First-principles data

## clean (110) surface of tungsten in comparison with amorphous SiO2 bearing 4.1 OH per square nanometer, initial uptake of tetraisopropoxohafnium after the inhibitor acetylacetone (enol) (100 Pa; a layer with a one-molecule gap in each cell wherever it stays), precursor at 10 Pa
transition-state theory on r²SCAN+rVV10 (no better than guessing on published processes) results
remark: this method missed its lab check on sticking probabilities; first steps on ideal surfaces, not a film's selectivity; one patch of a glass that a learned potential made; the limits are for a further step that takes 1 s or no time; the slab has a lower form; this approach missed its lab check on selectivity; uptake on W(110) is rough
lower bound on the uptake rate on W(110) relative to that on SiO2 at 150 °C, as log10: -4.5
lower bound on the uptake rate on W(110) relative to that on SiO2 at 250 °C, as log10: -8.0
lower bound on the uptake rate on W(110) relative to that on SiO2 at 350 °C, as log10: -10.3
upper limit of the log10 uptake-rate ratio W(110)/SiO2 at 150 °C: 0.0
upper limit of the log10 uptake-rate ratio W(110)/SiO2 at 250 °C: 0.0
upper limit of the log10 uptake-rate ratio W(110)/SiO2 at 350 °C: -0.1